Computed values

Task: estimate the MACE-MPA-0 (machine-learned potential) result for neutral interstitial Zr in ZrNiSi (space group Imm2, orthorhombic) (24-atom simulation cell, with respect to the elemental phases) (remark: doubtful).
Answer: energy of formation 3.71 eV

Task: estimate the SevenNet-l3i5 (machine-learned potential) result for BaSr<sub>3</sub>Ir<sub>2</sub>O<sub>8</sub> (space group Amm2, orthorhombic).
Answer: mean atomic volume 14.7 Å³ per atom

Q: What does r²SCAN+SOC give for SrMgZnGe<sub>2</sub>(100) surface (space group I-4m2, tetragonal) (film 8.8 angstroms in thickness)?
A: The calculated band-gap energy is 0.00 eV.

Task: estimate the r²SCAN result for CsEuS<sub>2</sub>(11-20) surface (space group R-3m, rhombohedral) (film 8.3 angstroms in thickness).
Answer: conduction band minimum below the vacuum level 4.05 eV

Q: What does rMS-RPBEl give for AgSb<sub>3</sub>(11-20) surface (space group R-3m, rhombohedral) (film 12.6 angstroms in thickness)?
A: The WF is 4.29 eV.

Q: What does HSE give for RbIO2F2 (space group Pca21)?
A: The calculated largest E<sub>g</sub> near the Fermi energy is 5.986 eV and the calculated HOMO-LUMO gap is 5.986 eV.

Q: What does HSE give for a neutral Ca-on-Zn antisite in CaZnGa3 (space group I-4m2) (25-atom cell, from the pure elements) (remark: doubtful: it includes the strain energy of another functional's geometry)?
A: The energy of formation is 1.31 eV.

Q: What does r²SCAN give for neutral interstitial Zr in ordered Hf<sub>0.8</sub>Zr<sub>0.2</sub>S<sub>2</sub> (space group P-3m1, trigonal) (60-atom simulation cell, with respect to the elemental phases) (remark: doubtful: it includes the strain energy of another functional's geometry)?
A: The energy of formation is -1.37 eV.

Q: What does MACE-MPA-0 (machine-learned potential) give for HfSc<sub>5</sub>Ru<sub>4</sub>Ni<sub>2</sub> (space group I4/mmm, tetragonal)?
A: The bulk elastic modulus is 140 GPa.

Q: What does GGA-PBEsol give for ordered Zr<sub>0.625</sub>Ti<sub>0.375</sub>Se (space group Cm, monoclinic)?
A: The mean atomic volume is 18.8 Å³ per atom.

Q: What does r²SCAN+SOC give for the (010) surface of Mg3LaY2Ir3 (space group Amm2) (12.5 Å film)?
A: The density of states within about 0.2 eV of the Fermi energy is 0.427 states/eV per atom.

Q: What does r²SCAN give for MgY<sub>2</sub>CoO<sub>6</sub>(11-20) surface (space group R-3, rhombohedral) (film 5.4 angstroms in thickness) (remark: doubtful: the reference from which the result counts may be unsound)?
A: The E<sub>surf</sub> is 1.18 J m⁻².

Task: estimate the OFR2 result for RuNi<sub>4</sub>Al<sub>5</sub> (space group P4/mmm, tetragonal) (remark: doubtful: it includes the strain energy of another functional's geometry).
Answer: enthalpy of formation -0.66 eV per atom

Task: estimate the r²SCAN result for Pd<sub>2</sub>CuSn (space group Pmmm, orthorhombic).
Answer: mean atomic volume 15.4 Å³ per atom

Task: estimate the GGA-PBEsol result for Ta7Ir6 (space group R-3m).
Answer: density of states within about 0.4 eV of the Fermi energy 0.813 states/eV per atom, Voigt–Reuss–Hill shear modulus 134.8 GPa, VRH-averaged elastic modulus E 349.9 GPa, elastic stiffness constant C<sub>11</sub> 506.9 GPa, elastic stiffness constant C<sub>12</sub> 183.6 GPa and elastic stiffness constant C<sub>13</sub> 173.4 GPa

Task: estimate the HSE result for TlSe-type TlInTe<sub>2</sub>(101) surface (film 10.8 angstroms in thickness).
Answer: conduction band minimum below the vacuum level 3.87 eV